{"formula": "Cs₂MoS₄", "sg": "No. 62", "xc": "r²SCAN+rVV10", "electrons per atom (filled shells, Cs 5p)": 6.0, "band centre from the valence band top (filled shells, Cs 5p) [eV]": -7.16, "electrons per atom (filled shells, Mo 4d)": 4.9, "electrons per atom (filled shells, S 3p)": 4.6, "band centre from the valence band top (filled shells, S 3p) [eV]": -1.56}
{"formula": "Ge₂Ta₂O₈(SO₄)", "sg": "No. 9", "xc": "r2SCAN meta-GGA", "electrons per atom (filled shells, S 3p)": 1.2, "band centre from the valence band top (filled shells, S 3p) [eV]": -6.86, "electrons per atom (filled shells, O 2p)": 4.9, "band centre from the valence band top (filled shells, O 2p) [eV]": -2.57}
{"formula": "Bi₃ScMo₂O₁₂", "sg": "No. 15", "xc": "r2SCAN meta-GGA", "electrons per atom (filled shells, Bi 6s)": 1.8, "band centre from the valence band top (filled shells, Bi 6s) [eV]": -7.74, "electrons per atom (filled shells, Bi 6p)": 1.2, "band centre from the valence band top (filled shells, Bi 6p) [eV]": -3.65, "electrons per atom (filled shells, Sc 3d)": 1.1, "band centre from the valence band top (filled shells, Sc 3d) [eV]": -2.57}
{"formula": "Mg₈Sn₄Bi", "sg": "No. 221", "xc": "r2SCAN meta-GGA", "electrons per atom (filled shells, Sn 5s)": 1.7, "band centre from the Fermi level (filled shells, Sn 5s) [eV]": -7.91, "electrons per atom (filled shells, Sn 5p)": 4.2, "band centre from the Fermi level (filled shells, Sn 5p) [eV]": -2.84, "electrons per atom (filled shells, Bi 6s)": 1.9, "band centre from the Fermi level (filled shells, Bi 6s) [eV]": -11.38}
{"formula": "KBa₂NpS₅", "sg": "No. 71", "xc": "r²SCAN+rVV10", "electrons per atom (filled shells, K 3p)": 6.0, "band centre from the valence band top (filled shells, K 3p) [eV]": -13.92, "electrons per atom (filled shells, Ba 5p)": 6.0, "band centre from the valence band top (filled shells, Ba 5p) [eV]": -12.60, "electrons per atom (filled shells, Np 6d)": 2.7, "electrons per atom (filled shells, Np 5f)": 3.9}
{"formula": "Gd₂MgO₂Se₂", "sg": "No. 137", "xc": "r2SCAN meta-GGA", "electrons per atom (filled shells, Gd 5d)": 1.3, "band centre from the valence band top (filled shells, Gd 5d) [eV]": -3.29, "electrons per atom (filled shells, Gd 4f)": 7.1, "band centre from the valence band top (filled shells, Gd 4f) [eV]": -3.65, "electrons per atom (filled shells, O 2p)": 4.8, "band centre from the valence band top (filled shells, O 2p) [eV]": -3.05}
{"formula": "Ni₁₄CuSi", "sg": "No. 38", "xc": "r2SCAN meta-GGA", "electrons per atom (filled shells, Ni 3d)": 8.8, "band centre from the Fermi level (filled shells, Ni 3d) [eV]": -2.28, "electrons per atom (filled shells, Cu 3d)": 9.7, "band centre from the Fermi level (filled shells, Cu 3d) [eV]": -3.41, "electrons per atom (filled shells, Si 3p)": 3.2, "band centre from the Fermi level (filled shells, Si 3p) [eV]": -5.17}
{"formula": "Y₃RuIn₃Sn₂", "sg": "No. 189", "xc": "r2SCAN meta-GGA", "electrons per atom (filled shells, Y 4d)": 2.0, "band centre from the Fermi level (filled shells, Y 4d) [eV]": -2.16, "electrons per atom (filled shells, Ru 4d)": 7.5, "band centre from the Fermi level (filled shells, Ru 4d) [eV]": -1.59, "electrons per atom (filled shells, In 5s)": 1.1, "band centre from the Fermi level (filled shells, In 5s) [eV]": -6.00}
{"formula": "Sr₂Ag₄ZnGa₃", "sg": "No. 115", "xc": "r2SCAN meta-GGA", "electrons per atom (filled shells, Ag 4d)": 9.8, "band centre from the Fermi level (filled shells, Ag 4d) [eV]": -5.22, "electrons per atom (filled shells, Zn 3d)": 10, "band centre from the Fermi level (filled shells, Zn 3d) [eV]": -7.52, "electrons per atom (filled shells, Ga 4s)": 1.5, "band centre from the Fermi level (filled shells, Ga 4s) [eV]": -6.22}
{"formula": "KAgFe₂Cl₈", "sg": "No. 164", "xc": "r²SCAN+U+rVV10", "electrons per atom (filled shells, K 3p)": 6.0, "band centre from the valence band top (filled shells, K 3p) [eV]": -11.97, "electrons per atom (filled shells, Ag 4d)": 9.9, "band centre from the valence band top (filled shells, Ag 4d) [eV]": -1.67, "electrons per atom (filled shells, Fe 3d)": 5.8, "band centre from the valence band top (filled shells, Fe 3d) [eV]": -5.73}
{"formula": "BaAgS₂", "sg": "No. 123", "xc": "r²SCAN+rVV10", "electrons per atom (filled shells, Ag 4d)": 9.6, "band centre from the Fermi level (filled shells, Ag 4d) [eV]": -4.16, "electrons per atom (filled shells, Ba 5p)": 6.0, "band centre from the Fermi level (filled shells, Ba 5p) [eV]": -11.82, "electrons per atom (filled shells, S 3p)": 5.1, "band centre from the Fermi level (filled shells, S 3p) [eV]": -1.83}
{"formula": "Rb₂MgGeBr₆", "sg": "No. 225", "xc": "r²SCAN+rVV10", "electrons per atom (filled shells, Rb 4p)": 6.0, "band centre from the valence band top (filled shells, Rb 4p) [eV]": -9.95, "electrons per atom (filled shells, Ge 4s)": 2.0, "band centre from the valence band top (filled shells, Ge 4s) [eV]": -5.92, "electrons per atom (filled shells, Ge 4p)": 1.6, "electrons per atom (filled shells, Br 4p)": 5.6}
{"formula": "PbTi₄S₈", "sg": "No. 166", "xc": "r2SCAN meta-GGA", "electrons per atom (filled shells, Pb 6s)": 1.9, "band centre from the Fermi level (filled shells, Pb 6s) [eV]": -8.28, "electrons per atom (filled shells, Pb 6p)": 1.3, "electrons per atom (filled shells, Ti 3d)": 2.7, "band centre from the Fermi level (filled shells, Ti 3d) [eV]": -3.53, "electrons per atom (filled shells, S 3p)": 4.6}
{"formula": "Eu2PdAuIn4", "sg": "Amm2", "xc": "r2SCAN meta-GGA", "electrons per atom (filled shells, Au 5d)": 9.5, "band centre from the Fermi level (filled shells, Au 5d) [eV]": -5.10, "electrons per atom (filled shells, In 5s)": 1.1, "band centre from the Fermi level (filled shells, In 5s) [eV]": -5.75, "electrons per atom (filled shells, In 5p)": 2.1, "band centre from the Fermi level (filled shells, In 5p) [eV]": -2.70}
{"formula": "Ni₃Ge₂S₂", "sg": "No. 166", "xc": "r2SCAN meta-GGA", "electrons per atom (filled shells, S 3p)": 4.5, "band centre from the Fermi level (filled shells, S 3p) [eV]": -4.69}
{"formula": "TaRu₂", "sg": "No. 65", "xc": "r2SCAN meta-GGA", "electrons per atom (filled shells, Ta 5d)": 3.8, "band centre from the Fermi level (filled shells, Ta 5d) [eV]": -2.81, "electrons per atom (filled shells, Ru 4d)": 7.2, "band centre from the Fermi level (filled shells, Ru 4d) [eV]": -2.64}
{"formula": "Hf₂RuAu₃", "sg": "No. 99", "xc": "r2SCAN meta-GGA", "electrons per atom (filled shells, Hf 5d)": 3.0, "band centre from the Fermi level (filled shells, Hf 5d) [eV]": -2.91, "electrons per atom (filled shells, Ru 4d)": 7.5, "band centre from the Fermi level (filled shells, Ru 4d) [eV]": -1.82, "electrons per atom (filled shells, Au 5d)": 9.5, "band centre from the Fermi level (filled shells, Au 5d) [eV]": -5.26}
{"formula": "Cs₅As₂Cl₂", "sg": "No. 64", "xc": "r²SCAN+rVV10", "electrons per atom (filled shells, Cl 3p)": 5.8, "band centre from the valence band top (filled shells, Cl 3p) [eV]": -4.53}
{"formula": "SrCo₂Si₂", "sg": "No. 70", "xc": "r2SCAN meta-GGA", "electrons per atom (filled shells, Co 3d)": 8.1, "band centre from the Fermi level (filled shells, Co 3d) [eV]": -2.04, "electrons per atom (filled shells, Si 3p)": 3.1, "band centre from the Fermi level (filled shells, Si 3p) [eV]": -3.27}
{"formula": "Ba₂Pd₅Ga₃", "sg": "No. 72", "xc": "r2SCAN meta-GGA", "electrons per atom (filled shells, Ba 5p)": 5.9, "band centre from the Fermi level (filled shells, Ba 5p) [eV]": -13.43, "electrons per atom (filled shells, Pd 4d)": 9.4, "band centre from the Fermi level (filled shells, Pd 4d) [eV]": -3.01, "electrons per atom (filled shells, Ga 4s)": 1.4, "band centre from the Fermi level (filled shells, Ga 4s) [eV]": -6.37}
{"formula": "ZrTiPt6", "sg": "P63/mmc", "xc": "r2SCAN meta-GGA", "electrons per atom (filled shells, Zr 4d)": 2.9, "band centre from the Fermi level (filled shells, Zr 4d) [eV]": -3.96, "electrons per atom (filled shells, Ti 3d)": 2.7, "band centre from the Fermi level (filled shells, Ti 3d) [eV]": -3.29, "electrons per atom (filled shells, Pt 5d)": 9.0, "band centre from the Fermi level (filled shells, Pt 5d) [eV]": -3.92}
{"formula": "Sr₅Ag₂N", "sg": "No. 69", "xc": "r²SCAN+rVV10", "electrons per atom (filled shells, Ag 4d)": 9.9, "band centre from the Fermi level (filled shells, Ag 4d) [eV]": -5.14, "electrons per atom (filled shells, N 2p)": 4.9, "band centre from the Fermi level (filled shells, N 2p) [eV]": -2.20}
{"formula": "Sc4Ni2PtZn", "sg": "R-3m", "xc": "r2SCAN meta-GGA", "electrons per atom (filled shells, Sc 3d)": 2.0, "band centre from the Fermi level (filled shells, Sc 3d) [eV]": -2.26, "electrons per atom (filled shells, Ni 3d)": 8.9, "band centre from the Fermi level (filled shells, Ni 3d) [eV]": -2.07, "electrons per atom (filled shells, Pt 5d)": 9.0, "band centre from the Fermi level (filled shells, Pt 5d) [eV]": -4.20}
{"formula": "Rb₃Ag₂NiCl₈", "sg": "No. 164", "xc": "r²SCAN+U+rVV10", "electrons per atom (filled shells, Rb 4p)": 6.0, "band centre from the Fermi level (filled shells, Rb 4p) [eV]": -9.29, "electrons per atom (filled shells, Ag 4d)": 9.7, "band centre from the Fermi level (filled shells, Ag 4d) [eV]": -2.43, "electrons per atom (filled shells, Ni 3d)": 8.3, "band centre from the Fermi level (filled shells, Ni 3d) [eV]": -3.69}
{"formula": "LiCuIn₂Te₄", "sg": "No. 82", "xc": "r²SCAN+rVV10", "electrons per atom (filled shells, Cu 3d)": 9.8, "band centre from the valence band top (filled shells, Cu 3d) [eV]": -1.80, "electrons per atom (filled shells, In 5s)": 1.1, "band centre from the valence band top (filled shells, In 5s) [eV]": -6.15, "electrons per atom (filled shells, In 5p)": 1.7, "electrons per atom (filled shells, Te 5s)": 1.7}
{"formula": "FrPaB₂O₆", "sg": "No. 31", "xc": "r2SCAN meta-GGA", "electrons per atom (filled shells, Pa 6d)": 1.6, "band centre from the valence band top (filled shells, Pa 6d) [eV]": -3.17, "electrons per atom (filled shells, Pa 5f)": 1.5, "band centre from the valence band top (filled shells, Pa 5f) [eV]": -1.84, "electrons per atom (filled shells, B 2p)": 1.0, "band centre from the valence band top (filled shells, B 2p) [eV]": -4.31}
{"formula": "La₄C₂Br₅", "sg": "No. 71", "xc": "r²SCAN+rVV10", "electrons per atom (filled shells, Br 4p)": 5.3, "band centre from the Fermi level (filled shells, Br 4p) [eV]": -5.22}
{"formula": "CH₂ClI", "sg": "No. 33", "xc": "r²SCAN+rVV10", "electrons per atom (filled shells, C 2p)": 3.2, "electrons per atom (filled shells, H 1s)": 0.6, "band centre from the valence band top (filled shells, H 1s) [eV]": -5.91, "electrons per atom (filled shells, I 5p)": 5.0, "band centre from the valence band top (filled shells, I 5p) [eV]": -1.03, "electrons per atom (filled shells, Cl 3p)": 5.2}
{"formula": "LaWBO₆", "sg": "No. 4", "xc": "r2SCAN meta-GGA", "electrons per atom (filled shells, B 2p)": 1.1, "band centre from the valence band top (filled shells, B 2p) [eV]": -5.14, "electrons per atom (filled shells, O 2p)": 4.8, "band centre from the valence band top (filled shells, O 2p) [eV]": -2.22}
{"formula": "Ba₄LaCrTi₄O₁₅", "sg": "No. 65", "xc": "r²SCAN+U", "electrons per atom (filled shells, Cr 3d)": 4.1, "band centre from the valence band top (filled shells, Cr 3d) [eV]": -2.12, "electrons per atom (filled shells, Ti 3d)": 1.9, "band centre from the valence band top (filled shells, Ti 3d) [eV]": -3.72, "electrons per atom (filled shells, O 2p)": 5.1, "band centre from the valence band top (filled shells, O 2p) [eV]": -2.74}
{"formula": "Hf₂PtAs", "sg": "No. 11", "xc": "r2SCAN meta-GGA", "electrons per atom (filled shells, Hf 5d)": 3.0, "band centre from the Fermi level (filled shells, Hf 5d) [eV]": -2.88, "electrons per atom (filled shells, Pt 5d)": 8.7, "band centre from the Fermi level (filled shells, Pt 5d) [eV]": -4.49, "electrons per atom (filled shells, As 4s)": 1.5, "band centre from the Fermi level (filled shells, As 4s) [eV]": -12.38}
{"formula": "La₂MgCoZn", "sg": "No. 123", "xc": "r2SCAN meta-GGA", "electrons per atom (filled shells, Zn 3d)": 10, "band centre from the Fermi level (filled shells, Zn 3d) [eV]": -6.95}